At the r2SCAN meta-GGA level, Ag₂MgSr₂ (C2/c, #15) shows a calculated band-gap energy of 0.00 eV.
At the HSE06 hybrid DFT level, NiRb₂O₂ (I4/mmm, #139) shows a calculated band-gap energy of 4.07 eV.
At the DD-r2SCANH with spin-orbit coupling level, InB₃O₆ (P6₃mc, #186) shows a calculated band-gap energy of 8.87 eV.
According to HSE06 hybrid DFT, BaY2Se4 (Pnma) has a calculated band-gap energy of 2.21 eV.